[harmonic transition-state theory on optB88-vdW//rev-vdW-DF2] reaction Si3H8* → SiH3SiH2SiH2* + H* on Si-terminated tetragonal MoSi2(112) precovered with 3.6 (Cp) per nm², 1.65 nm² cell (remark: the same calculation in rev-vdW-DF2 missed its lab check on clean surfaces' barriers; the layer rearranges into a higher form than its reference, and a lower one may exist; the search may have missed a lower arrangement of the layer): log10(k_1/s⁻¹), forward step, T = 200 °C = 0.3, log10(k_1/s⁻¹), forward step, T = 300 °C = 2.3, log10(k_1/s⁻¹), forward step, T = 400 °C = 3.7, log10 of the reverse reaction rate per site in s⁻¹ at unit coverages and 300 °C = 3.4, log10 of the reactive sticking probability at 300 °C, assuming no blocking by the layer = -10.0
[LAK with a full core hole on r2SCAN geometries] amorphous In-Zn oxide (In:Zn = 2:1), O atom (neighbours In at 2.08 Å (which has 5 O), In at 2.08 Å (5 O), In at 2.18 Å (6 O)), defect-free, quenched sample 4, 1 eV broadening, energy scale calibrated to ZnO's measured peak (remark: such values missed their lab check; a learned potential made the glass): E_onset (O K-edge, σ = 0.25 Mb) = 531.17 eV, center of gravity of the O K-edge absorption from 528 to 548 eV = 538.36 eV, energy of the 1st of 3 peaks in the oxygen K-edge X-ray absorption spectrum = 532.8 eV, O K-edge absorption peak energy (2nd of 3 peaks) = 537.2 eV, energy position of peak 3 of 3 in the O K-edge absorption spectrum = 545.7 eV
[DFT (PBEsol)] wurtzite-structure GaN containing 8.33 at.% zinc and 8.33 at.% zirconium relative to total cations, (0001) film at +2% biaxial strain, one quasi-random Ga40Zn4Zr4N48 cell (remark: not checked against measurements): cell parameter a = 3.291 Å, c = 5.134 Å
[HSE06 on r2SCAN geometries] amorphous In-Ga mixed oxide with a molar In-to-Ga ratio of 1:2, O atom (bonded to 1 In and 2 Ga; 3.05 Å from the defect) at an O vacancy (charge +2; the missing O was bonded to 3 In and 1 Ga; nearest metals In at 2.3 Å, In at 2.3 Å, Ga at 2.5 Å, In at 2.9 Å and Ga at 3.6 Å) (remark: such values missed their lab check; a learned potential made the glass; includes a lasting rearrangement of the glass): NQCC C_Q for ¹⁷O = 5.67 MHz
[DFT (r2SCAN)] Ge at the Σ7 [-111] symmetric tilt boundary with a (321) boundary plane in bcc Mo, substituting for Mo 0.8 Å from the boundary plane, one solute atom per 0.93 nm² (remark: this method missed its lab check): segregation energy from substitutional solution in bulk molybdenum (negative when the solute is bound) = -0.43 eV
[finite-field PBEsol] monoclinic HfO2(001) surface after amination, with 3.8 bridging NH2 per nm² and 3.8 bridging OH per nm², those unreacted N-H bonds that were held in place (6 per cell) around the step N-H* + SiMe3(NMe2) → N-SiMe3* + HNMe2, 1.1 nm² cell (remark: not checked against measurements; the product may have lower forms; each bond is taken as a local mode): combined infrared band strength of their stretches following the step, for polarisation normal to the surface = 9 km/mol
[r2SCAN molecular dynamics] (2×1)-reconstructed silicon (100) surface with one bromine atom bonded to each dimer atom, one impact of a neutral 25 eV Br atom, incident along the normal, on a line that passes 0.93 Å from Br 2.1 Å above the top and 0.70 Å from Si at the top, slab at 0 K, depths below the host's highest atom, negative above it (remark: one trajectory, not a mean): depth z of the projectile 1.2 fs into the simulation = -6.01 Å, depth z of the projectile 9.2 fs into the simulation = -5.38 Å, depth z of the projectile 17.3 fs into the simulation = -4.75 Å, depth z of the projectile 25.4 fs into the simulation = -4.12 Å, depth z of the projectile 34.1 fs into the simulation = -3.50 Å, depth z of the projectile 37 fs into the simulation = -3.33 Å
[r2SCAN on HSE06 geometries] hafnium zirconium oxide (HfZrO4) in No. 7, complex formed by substitutional La on the Hf site and substitutional La on the Zr site, polar orthorhombic phase, Hf and Zr in alternate (001) planes, charge -1, spin 1/2, about C1 symmetry, nucleus: La with 8 O at 2.22 to 3.00 Å, part of the defect, 6.36 Å from the atom with the most spin (remark: this charge is never the stable one; the defect's images may have set the spin's place): site spin magnetisation (Voronoi-cell integration) = 0.000 electrons
[HISS] N_O near the a-Al2O3/a-InGa3Zn2O8 interface, 0.2 Å into the amorphous InGa3Zn2O8 from interface 1 (remark: one site in one model; a metastable level in HSE06; the same calculation in HSE06 missed its lab check): (+1/0) charge transition level above the VBM of amorphous InGa3Zn2O8 = 2.67 eV
[DFT (PBEsol)] Co in P63/mmc, in hydrostatic tension (remark: past the first instability in PBEsol): lowest vibrational frequency of a small supercell at 8% average linear strain (rigid translations removed, imaginary shown as negative) = -3.09 THz, lowest vibrational frequency of a small supercell at 12% average linear strain (rigid translations removed, imaginary shown as negative) = -4.74 THz
[DD-RSH-CAM] Ge4Se3S in P-1, Sc on Ge's site, an ordered alloy, on the 2i site with 1 S + 2 Se neighbours at a mean 2.53 Å: nearest-neighbour distance d_NN of Sc (neighbour: S), charge +1 = 2.51 Å, displacement of Sc from the lattice site in charge state +1 = 0.32 Å, nearest-neighbour distance d_NN of Sc (neighbour: S), charge 0 = 2.51 Å, displacement of Sc from the lattice site in charge state 0 = 0.34 Å
[r2SCAN+rVV10] amorphous HfF4, reaction Hf* + 4 F* + 4 HNMe2(g) → Hf vacancy + Hf(NMe2)4(g) + 4 HF(g) at a top Hf atom (originally bonded to 6 F), 1.39 nm² cell (remark: this method missed its lab check on which materials etch; one site of one small amorphous model): ΔE_overall per atom removed = 7.77 eV